Calculated properties

1. a 6-atom Mg cluster on Ru(0001), lowest heaped or upright form: r2SCAN+rVV10 (remark: the program warned about an electronic state) closest Mg···Mg contact within the cluster 2.95 Å, minimum distance to surface Ru atoms 2.61 Å, q_B(cluster) 5.00 e, net spin magnetization of the cluster by Hirshfeld partitioning 0.0 μB, E_adh, frozen free-cluster reference (positive = bound) 11.93 eV
2. 4-atom Mg cluster on the bare (001) surface of tetragonal, β-Mo2N-type W2N, lowest flat-lying form: GGA-PBEsol (remark: the surface is metastable, as it has a lower form) closest Mg···Mg contact within the cluster 3.12 Å, minimum distance to surface N atoms 2.13 Å, q_B(cluster) 4.39 e, net spin magnetization of the cluster by Hirshfeld partitioning 0.0 μB, E_adh, frozen free-cluster reference (positive = bound) 8.83 eV
3. Mg_4/InP(110) (clean surface), lowest heaped or upright form: r2SCAN+rVV10 closest Mg···Mg contact within the cluster 2.85 Å, minimum distance to surface P atoms 2.46 Å, net spin magnetization of the cluster by Hirshfeld partitioning 0.0 μB, E_adh, frozen free-cluster reference (positive = bound) 4.42 eV
4. Mg_2 supported on the 0.5 ML (2×1) phase of O chemisorbed in the threefold hollows of Mo(110), lowest form found, including any reaction with the surface: r2SCAN+rVV10 (remark: it reacts with the surface, and a lower structure may well be missing) closest Mg···Mg contact within the cluster 2.84 Å, minimum distance to surface O atoms 1.96 Å, net spin magnetization of the cluster by Hirshfeld partitioning 0.0 μB, E_adh, frozen free-cluster reference (positive = bound) 4.68 eV